DFT results

We ran DFT-PBEsol on ordered Zr0.5Hf0.5N [P4/mmm, No. 123] (remark: without LO-TO splitting) and found that its highest-frequency Γ mode without LO–TO splitting is 520 cm-1. We ran DFT (LDA) on Ga1 In3 N6 Sc2 [Cm, No. 8] and found that its CBM effective mass is 0.21 m₀.